Crystal & Space group & Theory & Remark & Mixing enthalpy with respect to I4/m Sr₂ScVO₆ and I4/m Ca₂ScVO₆ [meV per atom] \\
\hline
VScCaSrO₆ & I4̄ & HSE & doubtful: it includes the strain energy of another functional's geometry & 5.012 \\